Simulation summary

LaPoI (space group Pmmn) by r2SCAN+rVV10 -> occupied I 5p band centre relative to the VBM -2.07 eV
Bi$_{2}$Te$_{3}$ (space group C2/m, no. 12) by r2SCAN+rVV10 -> occupied Te 5p band centre relative to the VBM -2.37 eV
KTmMnTe$_{3}$ (space group Cmcm, no. 63) by r2SCAN+rVV10 -> occupied Te 5s band centre relative to the VBM -10.39 eV, n(Te 5p) per atom summed over filled states 4.8, occupied Te 5p band centre relative to the VBM -1.91 eV
NbSe$_{2}$ICl (space group P-1, no. 2) by r2SCAN+rVV10 -> occupied Cl 3p band centre relative to the VBM -3.73 eV
Bi5Al3Br12 (space group R-3c) by r2SCAN+rVV10 -> occupied Br 4p band centre relative to the VBM -1.92 eV
AgVP$_{2}$Se$_{6}$ (space group P1, no. 1) by r2SCAN+rVV10 -> occupied Se 4p band centre relative to the VBM -3.08 eV
CsHgScSe3 (space group Cmcm) by r2SCAN+rVV10 -> occupied Se 4p band centre relative to the VBM -2.15 eV
PbMnIn2Br6 (space group P21/c) by r2SCAN+U+rVV10 -> occupied In 5s band centre relative to the VBM -2.25 eV, n(In 5p) per atom summed over filled states 0.9, n(Br 4p) per atom summed over filled states 5.4, occupied Br 4p band centre relative to the VBM -2.51 eV
Tl$_{2}$HgSnCl$_{4}$ (space group C2/m, no. 12) by r2SCAN+rVV10 -> occupied Sn 5s band centre relative to the VBM -4.96 eV, n(Sn 5p) per atom summed over filled states 1.3, n(Cl 3p) per atom summed over filled states 5.4, occupied Cl 3p band centre relative to the VBM -2.93 eV
Rb$_{6}$Sn$_{3}$Cl$_{14}$ (space group P3, no. 143) by r2SCAN+rVV10 -> occupied Cl 3p band centre relative to the VBM -2.42 eV
Cs2PbPdCl6 (space group Fm-3m) by r2SCAN+rVV10 -> occupied Pd 4d band centre relative to the VBM -2.69 eV, n(Cl 3p) per atom summed over filled states 5.6, occupied Cl 3p band centre relative to the VBM -2.94 eV
CsEu$_{2}$I$_{5}$ (space group P2$_{1}$/c, no. 14) by r2SCAN+rVV10 -> occupied I 5p band centre relative to the VBM -3.68 eV